First-principles data

Within GGA-PBEsol, Al at the Si position (Al_{Si}) in willemite-II silicon nitride (1 in 12) is found to have a substitution energy of 1.14 eV.